When the recoil ejection of HfCl from the surface of Cl-covered monoclinic HfO₂(-111) with 2.3 terminal (on-top) and 6.9 bridging Cl per nm² (15.58 eV outward normal kick, whole HfCl moiety with shared ligands, anchored by 6 Hf-O, 1 Hf-Cl and 1 Cl-Hf bonds, Hf 2.88 Å below the highest atom, 1.31 nm² cell, 0 K, 1 trajectory) is calculated with r2SCAN molecular dynamics (remark: may be off, as the trajectory didn't conserve energy well), the increase in potential energy at t = 137.69 fs is 9.03 eV, the increase in potential energy at t = 167.68 fs is 9.16 eV, the increase in potential energy at t = 203.68 fs is 9.83 eV, the increase in potential energy at t = 236.68 fs is 9.93 eV, the increase in potential energy at t = 272.68 fs is 9.85 eV and the increase in potential energy at t = 308.68 fs is 10.79 eV.